Computed values

tetragonal Ba1 Cu2 S4 Si1 (I$\bar{4}$2m) was studied in PBEsol, where its compression modulus equals 68 GPa.
Within PET-OMat-S (machine-learned potential), trigonal Al1 As1 Ga3 N3 (P3m1) (remark: without LO-TO splitting) is found to have a top zone-centre optical mode of 610 cm-1.